Computed values

At the HSE06 on r2SCAN geometries level, a recoiling Si atom in silicon carbide in P63mc (one simulation of a 67.5 eV primary knock-on atom with 4 bonds to carbon on one of the crystallographically distinct 4H sites, supercell of 192 atoms at 0 K, launched in the [-0.2 -0.8 1 0.35] direction, 54° from head-on to a bonded atom, along a line missing the silicon atom 4.3 Å ahead by 0.7 Å) (remark: not checked against measurements) shows a potential energy over the perfect crystal's (at the trajectory's highest frame) of 55.89 eV.
At the r2SCAN molecular dynamics level, a recoiling Si atom in silicon nitride (β-Si3N4 prototype, PKA CN = 4 (N), N = 182 atoms, T = 0 K, v0 at ≈3° to [-1010] and 55° to a PKA→neighbor bond, impact parameter b = 0.9 Å for N 3.2 Å downrange, E_PKA = 74 eV, single run) shows a potential energy over the perfect crystal's (at 37.54 fs) of 47.77 eV, a potential energy over the perfect crystal's (at 54.43 fs) of 52.85 eV, a potential energy over the perfect crystal's (at 83.56 fs) of 48.97 eV, a potential energy over the perfect crystal's (at 123.54 fs) of 40.43 eV, a potential energy over the perfect crystal's (at 184.74 fs) of 37.04 eV and a potential energy over the perfect crystal's (at 275.5 fs) of 33.06 eV.
According to PBEsol on r2SCAN geometries, a recoiling O atom in silica (α-quartz type, 2-fold Si coordination, 180 atoms per supercell, 0 K, a single 20.6 eV knock-on event about 3° off [000-1], at 45° to the vector to a bonded atom, aimed 1.2 Å wide of the Si atom 1.1 Å downrange) (remark: not checked against measurements) has a potential energy over the perfect crystal's (at the trajectory's highest frame) of 15.13 eV.
At the PBEsol on r2SCAN geometries level, a recoiling Si atom in silicon in Fd-3m (single 10.9 eV recoil event, 4 Si nearest neighbours, 144-atom supercell at 0 K, initial velocity ~3° from [-1-1-1] and 69° from the vector to one of those neighbours, aimed to miss the Si atom 4.0 Å ahead by 2.0 Å) (remark: not checked against measurements) shows a potential energy over the perfect crystal's (at the trajectory's highest frame) of 8.11 eV.
According to RPBE on r2SCAN geometries, a recoiling O atom in Al2O3 (corundum structure, bonded to 4 Al, 190-atom cell at 0 K, kicked about 3° off the line of one of its bonds, away from that neighbour, 45° from pointing at a bonded neighbour, 60° from the c axis, on a line that passes 1.0 Å from the O atom 4.5 Å ahead, one trajectory after a recoil of 35.7 eV) (remark: not checked against measurements) has a potential energy over the perfect crystal's (at the trajectory's highest frame) of 25.06 eV.
According to RPBE on r2SCAN geometries, a recoiling N atom in AlN in P63mc (wurtzite structure, bonded to 4 Al, 192-atom cell at 0 K, kicked about 3° off [000-1], 3° from pointing at a bonded neighbour, on a line that passes 0.1 Å from the Al atom 1.9 Å ahead, one trajectory after a recoil of 117 eV) (remark: not checked against measurements) has a potential energy over the perfect crystal's (at the trajectory's highest frame) of 75.96 eV.
According to PBEsol on r2SCAN geometries, a recoiling C atom in carbon in Fd-3m (PKA coordinated by 4 C, 184-atom supercell, 0 K, recoil direction [-0.04 -0.73 1], 35° from the direction to a bonded neighbor, impact parameter 0.4 Å with the C atom 2.5 Å ahead, single trajectory, PKA energy 27.1 eV) (remark: not checked against measurements) has a potential energy over the perfect crystal's (at the trajectory's highest frame) of 22.18 eV.
At the r2SCAN molecular dynamics level, a recoiling Si atom in ordered Si0.5Ge0.5 in F-43m (E_recoil = 11.9 eV, single run, T = 0 K, N = 144 atoms, CN = 4 (Ge), PKA direction [-1 1 0.2], 43° off the PKA→Ge bond vector, impact parameter b = 0.5 Å to Si 3.9 Å ahead) shows a potential energy over the perfect crystal's (at 415.93 fs) of 9.13 eV and a potential energy over the perfect crystal's (at 619.63 fs) of 8.91 eV.
At the HSE06 on r2SCAN geometries level, a recoiling Mg atom in MgO in Fm-3m (bonded to 6 O, 184-atom cell at 0 K, kicked about 3° off [211], 37° from pointing at a bonded neighbour, on a line that passes 1.1 Å from the O atom 3.5 Å ahead, one trajectory after a recoil of 56.3 eV) (remark: not checked against measurements) shows a potential energy over the perfect crystal's (at the trajectory's highest frame) of 40.03 eV.
According to r2SCAN molecular dynamics, a recoiling O atom in hafnia (monoclinic baddeleyite structure, axes a < b < c, β = 99°, bonded to 3 Hf, 192-atom cell at 0 K, kicked along [-1 -0.35 0.36], 68° from pointing at a bonded neighbour, on a line that passes 0.8 Å from the Hf atom 3.5 Å ahead, one trajectory after a recoil of 35.7 eV) has a potential energy over the perfect crystal's (at 312.26 fs) of 15.11 eV and a potential energy over the perfect crystal's (at 469.75 fs) of 12.47 eV.
According to HSE06 on r2SCAN geometries, a recoiling As atom in GaAs in F-43m (bonded to 4 Ga, 144-atom cell at 0 K, kicked along [0.17 -1 0.01], 48° from pointing at a bonded neighbour, on a line that passes 1.6 Å from the Ga atom 4.4 Å ahead, one trajectory after a recoil of 15.7 eV) (remark: not checked against measurements) has a potential energy over the perfect crystal's (at the trajectory's highest frame) of 12.59 eV.
At the r2SCAN molecular dynamics level, a recoiling O atom in disilicon dinitride oxide (single 10.9 eV recoil event, 200-atom sinoite supercell with a > b > c at 0 K, struck atom 2-fold coordinated by Si, momentum along [0.34 -0.12 -1], at 70° to the direction of a bonded atom, initial line of flight passing 0.9 Å from the N atom 3.4 Å ahead) shows a potential energy over the perfect crystal's (at 2.94 fs) of 0.87 eV, a potential energy over the perfect crystal's (at 3.92 fs) of 1.36 eV, a potential energy over the perfect crystal's (at 5.91 fs) of 2.32 eV, a potential energy over the perfect crystal's (at 9.06 fs) of 3.81 eV, a potential energy over the perfect crystal's (at 12.5 fs) of 5.42 eV and a potential energy over the perfect crystal's (at 19.35 fs) of 7.65 eV.
According to RPBE on r2SCAN geometries, a recoiling Ge atom in germanium in Fd-3m (PKA coordinated by 4 Ge, 144-atom supercell, 0 K, recoil direction [0.69 1 -0.38], 54° from the direction to a bonded neighbor, impact parameter 1.3 Å with the Ge atom 4.5 Å ahead, single trajectory, PKA energy 27.1 eV) (remark: not checked against measurements) has a potential energy over the perfect crystal's (at the trajectory's highest frame) of 17.76 eV.